compound & symmetry & functional & result \\
\hline
Rb3CeAc2Se6 & C2/m & HSE06 & calculated VBM–CBM gap 3.17 eV \\
Na2AgMnCl5 & No. 36 & r2SCAN+U & per-atom electron population of the occupied Ag(4d) states 9.9; occupied Ag 4d band center relative to the valence band maximum -1.68 eV; per-atom electron population of the occupied Mn(3d) states 5.2; occupied Mn 3d band center relative to the valence band maximum -3.10 eV; per-atom electron population of the occupied Cl(3p) states 5.7; occupied Cl 3p band center relative to the valence band maximum -2.58 eV \\